Task: estimate the r²SCAN+rVV10 result for RuCp2 adsorbed on bare tetragonal W2N(001), of the β-Mo2N type (non-dissociative adsorption, θ = 0.68 nm⁻²) (remark: partly dissociated, with a bond stretched by over 18%; the surface is metastable, as it has a lower form).
Answer: largest change in C-H bond length on adsorption 0.082 Å